We ran HSE06 with spin–orbit coupling on the interface of AlGaSb (Al fraction 0.3125) with GaSb (substrate: GaSb(001)) and found that its conduction band offset (GaSb relative to Al0.3125Ga0.6875Sb) is -0.255 eV, its valence band offset (Al0.3125Ga0.6875Sb relative to GaSb) is -0.139 eV, its calculated energy gap of Al0.3125Ga0.6875Sb is 0.984 eV and its calculated energy gap of GaSb is 0.589 eV.
We ran r²SCAN+rVV10 on P42/ncm AuI(001) on Pm-3m KMgF3(100) and found that its interfacial work of separation is 0.22 J/m^2, its shortest interatomic distance across the interface is 3.19 angstrom and its interface dipole potential is -0.01 eV.
When cubic HfO2 (111) (distorted by relaxation) grown on 1L InSe is calculated with r²SCAN+rVV10 (remark: an idealized interface; this method failed its lab check), the frozen-ion inverse interfacial capacitance is 9.4 m²/F and the interface contribution to EOT (frozen ions) is 3.2 angstrom.
When orthorhombic ScAlN2 (110) [wurtzite (10-10)] with a B3 AlSb (110) overlayer is calculated with r²SCAN+rVV10 with HSE06 band edges, the valence band offset (AlSb relative to ScAlN2) is 2.43 eV and the conduction band offset (AlSb relative to ScAlN2) is -0.22 eV.
When face-centered cubic Th (100) grown on tetragonal SrMoO4 (001) is calculated with r²SCAN+rVV10 (remark: this method failed a lab check: work of separation), the interfacial work of separation is 1.35 J/m^2.
When D8m W5Si3 (101) grown on cubic HfW2 (111) is calculated with r²SCAN+rVV10, the interfacial work of separation is 5.90 J/m^2, the shortest interatomic distance across the interface is 2.52 angstrom and the V_CPD is -0.74 eV.
When amorphous SiO2/largely crystalline HfO2 with an oxide layer of 3.6×10¹⁴ cations/cm², of which 50% are Mg and 50% are W is calculated with r²SCAN (remark: a learned potential made the glass; this method failed its lab check), the ΔVt is -0.209 V, the extra thickness is 1.501 angstrom and the per-cation energy referenced to the corresponding crystalline oxide is 0.182 eV.
When antifluorite Ir2P (110) grown on full-Heusler Co2FeAl (110) is calculated with r²SCAN+rVV10, the interfacial work of separation is 4.93 J/m^2, the shortest interatomic distance across the interface is 2.36 angstrom and the V_CPD is 0.30 eV.
We ran r²SCAN+rVV10 with HSE06 band edges on Ca(001) on HfO2(001) (baddeleyite structure) and found that its barrier height ΦBn is 0.96 eV.
We ran r²SCAN+rVV10 on monolayer HfS2 on VS2 and found that its unrelaxed interfacial cleavage energy is 0.264 J/m^2, its out-of-plane spacing between the 2D layer and the electrode is 3.288 angstrom, its work function Φ of the contact is 5.682 eV and its change in E_vac after adding the 2D layer is -0.058 eV.
When cubic Mg3P2 (110) grown on tetragonal MnF2 (100) is calculated with r²SCAN+rVV10, the interfacial work of separation is 1.32 J/m^2, the shortest interatomic distance across the interface is 1.91 angstrom and the interface dipole potential is -0.33 eV.
We ran r²SCAN on a crystalline MoZrN2/amorphous HfO2 stack, interfacial oxygen 2 nm⁻² (remark: a learned potential made the glass) and found that its separated-electrode WF is 5.037 eV and its work of separation with slabs frozen at the interface geometry is 3.831 J/m^2.
When Cmcm ZrSi2(010) on P42/nmc ZrO2(001) is calculated with r²SCAN+rVV10 with HSE06 band edges (remark: this method failed a lab check: a barrier's change between two metals on one substrate), the barrier height ΦBn is 0.52 eV and the barrier height ΦBp is 5.17 eV.
We ran r²SCAN+rVV10 with HSE06 band edges on cubic InAs (111)A with a trigonal Sb2Te (0001) overlayer (remark: this method failed a lab check: a barrier's change between two metals on one substrate) and found that its barrier height ΦBn is 0.12 eV and its barrier height ΦBp is 0.17 eV.
We ran r²SCAN+rVV10 on orthorhombic InS (101) grown on orthorhombic Na2PtO2 (011) and found that its interfacial work of separation is 0.70 J/m^2, its shortest interatomic distance across the interface is 2.18 angstrom and its interface dipole potential is 2.03 eV.
We ran r²SCAN+rVV10 on trigonal Ta2C (01-11) grown on cubic LaCd (110) and found that its interfacial work of separation is 2.65 J/m^2, its shortest interatomic distance across the interface is 2.63 angstrom and its V_CPD is 1.32 eV.